Calculated properties

[ωB97M-V/SMD//B3LYP-D4] H3PO4-assisted hydrolysis of the Si–O bond in the SiO2 cluster model Si(OSiH3)(OH)2-OH in aqueous solution, 3 added explicit waters, c(etchant) = 1 mol/L, along the associative path (remark: this method missed its lab check; the change with temperature is unreliable): largest free energy barrier at 80 °C measured from the reactants or any preceding minimum = 92.3 kJ mol⁻¹, log10 of the Eyring rate constant per bond (s⁻¹) at 80 °C and 1 M etchant = -0.8, largest free energy barrier at 160 °C measured from the reactants or any preceding minimum = 110.4 kJ mol⁻¹, log10 of the Eyring rate constant per bond (s⁻¹) at 160 °C and 1 M etchant = -0.4
[ωB97M-V/SMD//B3LYP-D4] breaking of the Si–Br bond in SiH3-Br by aqueous HF2⁻, 3 added explicit waters, c(etchant) = 1 mol/L, along the associative path (remark: this method missed its lab check; the change with temperature is unreliable; rough, as its top isn't a saddle): largest free energy barrier at 80 °C measured from the reactants or any preceding minimum = 31.4 kJ mol⁻¹, log10 of the Eyring rate constant per bond (s⁻¹) at 80 °C and 1 M etchant = 8.2